r²SCAN with HSE06 band edges predicts that Si on Ga's site in ZnInGaO4 (Cmcm) has a transition level above valence band (+1/0) of 2.72 eV and a transition level below conduction band (+1/0) of 0.02 eV.